Simulation summary

compound  functional  result
substitutional indium impurity at the Si₀.₅Ge₀.₅/amorphous Ti₀.₃₃(Si,Ge)0.67 junction (sample 4, atomic plane 3, germanium site 4, adjacent to 1 titanium, 1 germanium and 3 silicon atoms)  HSE06 + SOC  dopant segregation energy referenced to the bulk -0.76 eV; n-SBH change 0.469 eV
Sb_Si at the a-Co₀.₅₀Si₀.₅₀/Si contact (sample 2, plane 2, site 4, neighbours: 1 Co, 4 Si)  r²SCAN (VASP, relaxed, cells: 2, spin orbit: False)  dopant segregation energy referenced to the bulk -0.84 eV; n-SBH change -0.280 eV; added volume ΔV from the dopant 8.52 Å3
Sb for Si in plane 1 (site 3, with 4 Ti and 2 Si as neighbours) at a contact of amorphous Ti0.50Si0.50 on Si, sample 7  HSE06 + SOC  dopant segregation energy referenced to the bulk -1.11 eV; n-SBH change 0.007 eV
Si₀.₅Ge₀.₅/amorphous Ti₀.₅₀(Si,Ge)0.50 interface (sample 14) with Ga in place of Si at site 1 of layer 4 (neighboring atoms: 2 Ge and 2 Si)  r²SCAN (VASP, unrelaxed)  dopant segregation energy referenced to the bulk -0.27 eV; n-SBH change 0.682 eV
P_Si at the a-Ti₀.₃₃Si₀.₆₇/Si contact (sample 2, plane 2, site 4, neighbours: 1 Ti, 4 Si)  r²SCAN (VASP, relaxed)  dopant segregation energy referenced to the bulk -0.46 eV; n-SBH change -0.129 eV; added volume ΔV from the dopant -5.66 Å3
Si₀.₅Ge₀.₅/amorphous Ti₀.₃₃(Si,Ge)0.67 interface (sample 4) with Sn in place of Si at site 1 of layer 4 (neighboring atoms: 1 Ge and 3 Si)  r²SCAN (our DFT code, on VASP's structure)  dopant segregation energy referenced to the bulk -0.06 eV; n-SBH change 0.013 eV
a-Zr₀.₅₀Si₀.₅₀/Si (contact sample 1, dopant: Ga_Si, plane 2, site 3, NN: 4 Si)  r²SCAN (our DFT code, on VASP's structure)  dopant segregation energy referenced to the bulk -0.52 eV; n-SBH change 0.253 eV
a-Hf₀.₅₀Si₀.₅₀/Si (contact sample 2, dopant: P_Si, plane 5, site 1, NN: 4 Si)  r²SCAN (VASP, relaxed)  dopant segregation energy referenced to the bulk -0.28 eV; n-SBH change -0.492 eV; added volume ΔV from the dopant 2.00 Å3
Si₀.₅Ge₀.₅/amorphous Ti₀.₆₂(Si,Ge)0.38 interface (sample 1) with C in place of Si at site 1 of layer 4 (neighboring atoms: 2 Ge and 2 Si)  r²SCAN (our DFT code, on VASP's structure)  dopant segregation energy referenced to the bulk 0.07 eV; n-SBH change -0.025 eV
C replacing Si in the amorphous layer at the Ti₀.₆₂Si₀.₃₈/Si interface (site 11, 9-fold Ti coordination, sample 4)  HSE06 + SOC  dopant segregation energy referenced to the bulk 0.7 eV; n-SBH change -0.02 eV
S replacing Si in atomic plane 1 of the interface between amorphous Ti₀.₅₀Si₀.₅₀ and Si (site 5, coordinated to 3 Ti and 2 Si, wide sample 4)  HSE06 + SOC  dopant segregation energy referenced to the bulk -2.33 eV; n-SBH change -0.029 eV
B-doped a-Ti₀.₅₀Si₀.₅₀/Si contact (wide-cell sample 6, dopant on Si site 5 in plane 2, with 4 Si neighbors)  r²SCAN (VASP, unrelaxed, cells: 2)  dopant segregation energy referenced to the bulk -0.65 eV; n-SBH change 0.150 eV